LaCuOS (P4/nmm), La$_\text{Cu}$ center, at the chemical potential limit most favorable to the defect by r2SCAN with HSE06 band edges (remark: further charges may be stable) -> formation energy with Fermi level in mid gap 5.62 eV
beta-MgMoO4 (C2/m), (110) surface, ending in O over O and Mg, from the bulk band edges by HSE -> electron affinity 2.8 eV
Sr$_2$NiP (R3m) by r2SCAN+rVV10 -> layer thickness between outermost nuclei 3.92 Å, layer strain when freed 0.9 %, layer spacing in the crystal 7.98 Å, shortest contact between layers 4.56 Å
(10-11) Sr$_5$As$_3$H surface (P6$_3$/mcm), outermost layer half a layer of Sr$_2$H, subsurface As by r2SCAN+rVV10 -> empty surface states below conduction bottom 0.44 eV, tensile surface stress averaged over directions 0.2 N/m
TiOCl (Pmmn), (001) surface, ending in Cl over Ti, from the bulk band edges by HSE -> electron affinity 4.3 eV
tetragonal zircon BiVO4 (I41/amd), Pb on Bi's site by r2SCAN with HSE06 band edges (remark: further charges may be stable) -> zero phonon line (electron capture at charge 0) 2.84 eV, relaxation energy (electron capture at charge 0) 0.64 eV, mean phonon energy (electron capture at charge 0) 71 meV, lower bound on the Huang Rhys factor (electron capture at charge 0) 9.0, classical barrier to nonradiative capture (electron capture at charge 0) 1.89 eV, emission peak if radiative (electron capture at charge 0) 2.20 eV
(100) Mg$_2$Ta$_2$O$_7$ surface (P-1), outermost layer Mg, subsurface O, from the bulk band edges by HSE -> electron affinity 2.3 eV
wurtzite-stannite Cu$_2$CdGeS$_4$, Sb$_\text{Ge}$ center by HSE -> transition level above valence band (+1/0) 0.96 eV, transition level below conduction band (+1/0) 0.72 eV, transition level above valence band (0/-1) 1.38 eV, transition level below conduction band (0/-1) 0.30 eV
Na$_2$Te$_2$O$_5$ (C2/c), H$_\text{i}$ center by HSE (remark: further charges may be stable) -> transition level above valence band (+1/-1) 3.15 eV, transition level below conduction band (+1/-1) 0.94 eV
TiCrC (P-62m) by r²SCAN -> magnetic moment 0.4 μB/atom
Sc2AuZn (P4/mmm), (001) surface, ending in AuZn over 2 Sc by r²SCAN -> work function 4.3 eV
NaCl-type GdTe by r2SCAN+rVV10 -> volume 30 Å³/atom
(011) ordered VW$_{0.25}$Mo$_{0.75}$ surface (Pmmm), outermost layer VMo, subsurface VMo and VMo by r²SCAN -> work function 3.9 eV
cubic Y$_2$O$_3$ (Ia-3), (Ge$_\text{Y}$ + V$_\text{O}$) complex by PBE0 -> transition level above valence band (+3/+1) 3.10 eV, transition level above valence band (+1/-1) 4.70 eV, transition level above valence band (-1/-2) 4.99 eV, transition level above valence band (-2/-3) 5.44 eV
ordered BeSn$_{0.5}$Ge$_{0.5}$P$_2$ (I-4), Sb$_\text{Ge}$ center, at the chemical potential limit most favorable to the defect by r2SCAN with HSE06 band edges (remark: further charges may be stable) -> formation energy with Fermi level in mid gap 1.17 eV
(001) HoFeO$_3$ surface (Pnma), outermost layer 2 O, subsurface O by r2SCAN+U -> outer atoms move out from slab middle (O) -0.20 Å
Ba$_2$BiInSe$_5$ (Cmc2$_1$), K$_\text{Ba}$ center, Wyckoff position 4a (0, 0.13, 0.37) by r2SCAN+rVV10 with HSE06 band edges (remark: further charges may be stable) -> transition level above valence band (+1/-1) 0.06 eV, transition level below conduction band (+1/-1) 1.72 eV
Na$_3$BP$_2$ (P2$_1$/c), V$_\text{P}$ center, 4e site at (0.45, 0.06, 0.73), most favorable growth conditions for the defect by r2SCAN with HSE06 band edges (remark: further charges may be stable) -> formation energy with Fermi level in mid gap 2.28 eV
2H-WSe$_2$, Mo$_\text{i}$ center, at the chemical potential limit most favorable to the defect by r2SCAN+rVV10 with HSE06 band edges (remark: further charges may be stable) -> formation energy with Fermi level at valence band top (charge -3) 10.32 eV, formation energy with Fermi level at valence band top (charge -4) 12.29 eV
(10-14) SrZr$_4$(PO$_4$)$_6$ surface (R-3), outermost layer O, subsurface ZrO by r²SCAN -> outer atoms move out from slab middle (O) -0.03 Å
(112) CoCrO$_4$ surface (Cmcm), outermost layer O, subsurface O, O and CrO, from the bulk band edges by r2SCAN+U -> ionization potential 7.6 eV
(100) BaMg$_{12}$ surface (I4/mmm), outermost layer Mg, subsurface Mg and 4 Mg and, on the other side, outermost layer BaMg$_4$, subsurface Mg by r²SCAN -> mean surface energy 0.73 J/m², mean tensile surface stress averaged over directions 0.3 N/m
monoclinic HfO$_2$, Ag$_\text{Hf}$ center by r2SCAN with HSE06 band edges -> unpaired electrons (charge +1) 0.00, unpaired electrons (charge 0) 1, unpaired electrons (charge -1) 0.00, unpaired electrons (charge -2) 1, unpaired electrons (charge -3) 0.00
(20-1) Gd$_3$CoNi surface (C2/m), outermost layer Gd, subsurface Gd and Co by r²SCAN -> work function 2.6 eV
WTeSe (C2/m) by r2SCAN+rVV10 -> layer work function 4.71 eV, layer thickness between outermost nuclei 3.74 Å, layer strain when freed -0.2 %, layer spacing in the crystal 6.86 Å, shortest contact between layers 3.77 Å
(110) ordered CdTe$_{0.75}$S$_{0.25}$ surface (Pmn2$_1$), outermost layer Te, subsurface Cd and Te, from the bulk band edges by HSE -> electron affinity 4.3 eV
zinc blende ZnO, V$_\text{Zn}$ center by HSE -> transition level above valence band (+2/-1) 0.48 eV, transition level below conduction band (+2/-1) 1.92 eV, transition level above valence band (-1/-2) 1.24 eV, transition level below conduction band (-1/-2) 1.16 eV
(001) CaAg$_2$ surface (Imma), outermost layer Ca, subsurface 2 Ag by r²SCAN -> work function 2.7 eV
Ni0.75Co0.25Ta2O6 (P42/mnm), random alloy by HSE -> computed band gap 4.0 eV
TiSn$_7$O$_{16}$ (Immm), Ti$_\text{i}$ center by r2SCAN with HSE06 band edges (remark: further charges may be stable) -> transition level above valence band (+1/0) 3.37 eV, transition level below conduction band (+1/0) 0.02 eV
α-V$_2$O$_5$, S$_\text{O}$ center, site multiplicity 4, Wyckoff letter e, coordinates 0.25 0.1 0.49 by HSE (remark: further charges may be stable) -> transition level above valence band (+4/+3) 1.43 eV, transition level below conduction band (+4/+3) 1.83 eV, transition level above valence band (+3/0) 2.41 eV, transition level below conduction band (+3/0) 0.85 eV
(11-2) La$_6$SiP$_2$Se$_3$ surface (C2/m), outermost layer La$_6$SiP$_2$Se$_3$, subsurface La$_6$SiP$_2$Se$_3$ by r2SCAN+rVV10 -> surface energy 0.8 J/m2